## Al7P3As2Sb2 (R3m)
r2SCAN meta-GGA results
volume per atom: 23.6 Å³ per atom

## titanium tetrabromide (TiBr4) (C2/c), -2.4% biaxial strain parallel to (001)
PET-MAD-S 1.6+D3(BJ) (machine-learned potential) results
E_strained − E_unstrained: 2.710 meV/atom
average in-plane stress (tensile positive): -0.669 GPa

## Co3Al (Pm-3m)
SevenNet-l3i5 (machine-learned potential) results
volume per atom: 11.4 Å³ per atom

## wurtzite cadmium selenide (P6_3mc), uniaxial [0001] strain of +2%, laterally clamped
DFT (PBE) results
remark: without LO-TO splitting
highest phonon wavenumber at q = 0 (without LO–TO splitting): 165 cm-1

## Co2NiSi6 (Cmmm)
GFN1-xTB (tight binding) results
volume per atom: 14.0 Å³ per atom

## Ru11Rh (Amm2)
GFN1-xTB (tight binding) results
bulk modulus B: 212 GPa

## BiSbTe3, nanosheet, +0.5% in-plane biaxial strain
DFT (PBEsol) results
remark: without LO-TO splitting
highest phonon wavenumber at q = 0 (without LO–TO splitting): 169 cm-1

## BaAl2TiO6 (P4/mmm)
rigid-ion Morse (force field) results
volume per atom: 10.7 Å³ per atom

## Zr4HfN5 (R-3m)
r2SCAN meta-GGA results
volume per atom: 12.0 Å³ per atom

## Mg2Zn4Se3Te3 (P3m1)
MACE-MPA-0+D3(BJ) (machine-learned potential) results
E_form: -0.66 eV atom⁻¹

## La5Sb3 (P6_3/mcm)
PET-MAD-S 1.6 (machine-learned potential) results
softest optical mode frequency at q = 0 (negative if unstable): 55.83 cm-1

## Sn8S3Se5 (C2/m)
r2SCAN meta-GGA results
volume per atom: 26.2 Å³ per atom

## Al4B3P7 (Cm), -0.5% biaxial strain parallel to (001)
PET-OMAD-S+D3(BJ) (machine-learned potential) results
volume per atom: 15.7 Å³ per atom

## TaMoSe3Te (P3m1)
rev-vdW-DF2 results
a-axis length: 3.431 angstrom
lattice parameter c: 13.23 angstrom
density: 7.897 g/cm^3
mean nearest-neighbor separation: 2.609 angstrom
shortest Se nearest-neighbour distance: 2.567 angstrom
d_max from Se to its first coordination shell: 2.581 angstrom

## HfMo5CN5 (P3m1), -4.5% biaxial strain in the (11-20) plane, other dimensions held
r2SCAN meta-GGA results
DOS near EF (about ±0.4 eV): 0.355 states/eV per atom
E_strained − E_unstrained: 128.2 meV/atom
average in-plane stress (tensile positive): -48.91 GPa

## SnGeSiN4 (Pm)
DFT (PBE) results
a-axis length: 8.162 angstrom
unit-cell edge length b: 3.152 angstrom
lattice parameter c: 8.217 angstrom
density: 4.920 g/cm^3
mean nearest-neighbor separation: 1.817 angstrom
angle β between the conventional lattice vectors a and c: 118.4 degrees